| formula | space group | theory | formation enthalpy [eV atom⁻¹] |
|---|---|---|---|
| MnPtNi₂ | P4/mmm, No. 123 | SevenNet-l3i5 (machine-learned potential) | -0.21 |
| Sc₂TlInSe₄ | P2/m, No. 10 | DFT-LDA | -1.22 |
| Y3LuSc2O9 | P3m1 | DFT (PBEsol) | -3.58 |
| Fe₄Ni₂ZnGa | P4̄m2, No. 115 | DFT (PBEsol) | -0.11 |